DFT results

r²SCAN+rVV10 predicts that TaMo3S4Te4 (Pm) has a mean density of states in a window of roughly ±0.4 eV centred on EF of 0.287 states/eV per atom.

PBEsol gives CoGaGe (Pnma) a mean density of states in a window of roughly ±0.4 eV centred on EF of 0.593 states/eV per atom.

r²SCAN+D3(BJ)+SOC predicts that NbPdSi (Pnma) (+2% [100] uniaxial strain) has a mean density of states in a window of roughly ±0.4 eV centred on EF of 0.512 states/eV per atom, a strain energy of 3.608 meV/atom and a σ (uniaxial, tension positive) of 3.876 GPa.

WC gives Al2TiN3 (Cmmm) (fixed Sc2TiN3 cell) a mean density of states in a window of roughly ±0.4 eV centred on EF of 0.272 states/eV per atom.

SCAN gives Mn3B (Pnma) (fixed Mn3C cell) a mean density of states in a window of roughly ±0.4 eV centred on EF of 1.022 states/eV per atom.

r²SCAN predicts that InYTe2 (P4/mmm) has a mean density of states in a window of roughly ±0.4 eV centred on EF of 0.276 states/eV per atom.

rVV10 predicts that Sc4WMn5 (P4/mmm) (ISPIN = 1) has a mean density of states in a window of roughly ±0.4 eV centred on EF of 1.768 states/eV per atom.

r²SCAN predicts that TaNb2Co2Al7 (Cm) (+0.75% [010] uniaxial strain) has a mean density of states in a window of roughly ±0.4 eV centred on EF of 0.612 states/eV per atom, a strain energy of 0.720 meV/atom and a σ (uniaxial, tension positive) of 2.178 GPa.

SCAN+rVV10 predicts that Sn3Ge12C (P3m1) has a mean density of states in a window of roughly ±0.4 eV centred on EF of 0.139 states/eV per atom.

HSE06 predicts that Ga5Al3N5As3 (Pm) has a mean density of states in a window of roughly ±0.4 eV centred on EF of 0.077 states/eV per atom.

r²SCAN gives Nb2V2PdIn (Cmm2) (-2.4% [010] uniaxial strain) a mean density of states in a window of roughly ±0.4 eV centred on EF of 0.756 states/eV per atom, a strain energy of 6.692 meV/atom and a σ (uniaxial, tension positive) of -5.171 GPa.

rev-vdW-DF2 gives Hf2NbTe6 (P-31c) a mean density of states in a window of roughly ±0.4 eV centred on EF of 0.546 states/eV per atom and an energy measured from that of the P-31m ordering with an unlike-pair fraction of 67% of 0.722 meV/atom.

PBEsol gives Mg3CdSnO6 (R3m) a mean density of states in a window of roughly ±0.4 eV centred on EF of 0.291 states/eV per atom.

MS-PBEl predicts that cubic Fe3O4 ([110], [001] shear strain component = +4.5%) (remark: doubtful: the cells may be in different spin or electronic states, so their differences needn't come from the stated change) has a mean density of states in a window of roughly ±0.4 eV centred on EF of 0.281 states/eV per atom and a spin polarization near the Fermi level of -90.32 %.

r²SCAN gives Sr3Cr2N8 (R-3m) (fixed Sr3Cr2O8 cell) a mean density of states in a window of roughly ±0.4 eV centred on EF of 0.203 states/eV per atom, a spin polarization near the Fermi level of -87.32 % and a largest atomic spin magnetic moment of 0.792 μB.

HSE06 gives CoPtNi4Si6 (Pmm2) a mean density of states in a window of roughly ±0.4 eV centred on EF of 0.140 states/eV per atom.

r²SCAN gives Ru6Cd5P (Immm) (under 10 GPa pressure) a mean density of states in a window of roughly ±0.4 eV centred on EF of 0.787 states/eV per atom, a spin polarization near the Fermi level of -19.22 % and a largest atomic spin magnetic moment of 1.078 μB.

PBEsol predicts that Ti2CN (P-3m1) (P-3m1 site ordering, fraction of unlike pairs = 100%) has a mean density of states in a window of roughly ±0.4 eV centred on EF of 0.417 states/eV per atom and an energy measured from that of the P-3m1 ordering with an unlike-pair fraction of 33% of 14.74 meV/atom.

r²SCAN predicts that HfPd3Te2Se6 (P1) (on the lattice of PtPd3Te2Se6) has a mean density of states in a window of roughly ±0.4 eV centred on EF of 0.346 states/eV per atom.

r²SCAN gives TaNb2W5 (Amm2) a mean density of states in a window of roughly ±0.4 eV centred on EF of 0.520 states/eV per atom and an E − E(I4/mmm ordering) of -3.474 meV/atom.

r²SCAN+D3(BJ) gives HfV3S5Te3 (P3m1) a mean density of states in a window of roughly ±0.4 eV centred on EF of 0.413 states/eV per atom, a spin polarization near the Fermi level of 24.75 % and a largest atomic spin magnetic moment of 1.254 μB.

PBEsol predicts that Zr2Fe8SiGe3 (Amm2) (ISPIN = 1) has a mean density of states in a window of roughly ±0.4 eV centred on EF of 1.212 states/eV per atom and an energy relative to the ferromagnetically initialized state of 52.09 meV per Fe atom.

HSE06 gives Sc3As2Te (P63/mmc) a mean density of states in a window of roughly ±0.4 eV centred on EF of 0.243 states/eV per atom.

HSE06 gives W2Mo4AlGa (P-1) (ordered, space group Pmmm) a mean density of states in a window of roughly ±0.4 eV centred on EF of 0.362 states/eV per atom.

PBEsol predicts that SnPt3Te8 (P-3m1) has a mean density of states in a window of roughly ±0.4 eV centred on EF of 0.336 states/eV per atom.

r²SCAN+rVV10 predicts that ZrW4Se10 (P-3m1) (on the lattice of ZrTi4Se10) has a mean density of states in a window of roughly ±0.4 eV centred on EF of 0.434 states/eV per atom.

r²SCAN gives ScFeGe (I4/mmm) (ISPIN = 1) a mean density of states in a window of roughly ±0.4 eV centred on EF of 0.476 states/eV per atom and an energy relative to the ferromagnetically initialized state of 322.7 meV per Fe atom.

rev-vdW-DF2 predicts that TaTe2 (P-6m2) has a mean density of states in a window of roughly ±0.4 eV centred on EF of 0.723 states/eV per atom.

LDA predicts that PtPd15 (P-6m2) has a mean density of states in a window of roughly ±0.4 eV centred on EF of 1.924 states/eV per atom.

r²SCAN-L gives In3S4 (Fd-3m) (+0.5% [001] uniaxial strain) a mean density of states in a window of roughly ±0.4 eV centred on EF of 0.346 states/eV per atom.

HSE06 gives La2Fe17 (R-3m) ((0001) biaxial strain, ε = +1%) a mean density of states in a window of roughly ±0.4 eV centred on EF of 0.439 states/eV per atom, a spin polarization near the Fermi level of -42.04 % and a largest atomic spin magnetic moment of 3.032 μB.

r²SCAN+SOC predicts that Zr4MoGa3 (I4/mcm) (under 16 GPa pressure) has a mean density of states in a window of roughly ±0.4 eV centred on EF of 0.796 states/eV per atom.